{"compound": "polar orthorhombic (Pca21) Hf0.5Zr0.5O2 with Ga on 12.5% of the cation sites and compensating vacancies on 3.12% of the O sites", "system": "-2% biaxial strain relative to the polar phase's (001) plane, lowest-energy orientation for this phase, one Hf14Zr14Ga4O62 SQS cell", "method": "HSE06 on r2SCAN+rVV10 geometries", "remark": "not checked against measurements", "HOMO energy relative to the polar Pca2_1 film, anion-aligned [eV]": -0.11, "conduction band minimum relative to that of the polar Pca21 film (aligned at the anions) [eV]": -0.08}